{"compound": "hexagonal C(0001) on top of cubic CsH(100)", "method": "r2SCAN+rVV10", "remark": "this method failed a lab check: work of separation", "work of separation [J/m²]": 0.271}